Simulation summary

Compound & Space group & System & Functional & Remark & Thermopower at room temperature for a doping level of 1e+18 cm⁻³ [μV/K] & Thermopower at room temperature for a doping level of 1e+19 cm⁻³ [μV/K] & Thermopower at room temperature for a doping level of 1e+20 cm⁻³ [μV/K] & Thermopower at room temperature for a doping level of 1e+21 cm⁻³ [μV/K] \\
\hline
Ba4Ta2WO12 & R3m & holes & r2SCAN + SOC & The holes are so heavy that they may hop rather than move in bands, which the calculation assumes & 789 & 591 & 393 & 198 \\
HfZrO4 (HZO) & P21/c & holes & r2SCAN + SOC & - & 582 & 384 & 195 & 59 \\